- gaseous IrF2(OH), name: difluoro(hydroxo)iridium: ωB97M-V without VV10//ωB97X-D3(BJ) total dipole moment 1.31 D